Simulation summary

compound & symmetry & method & mean electron mass [electron masses] \\
\hline
monoclinic BiCdBr & Cm & r²SCAN+rVV10 & 0.21 \\
triclinic C$_{19}$H$_{18}$OS & P-1 & r²SCAN+rVV10 & 4.50 \\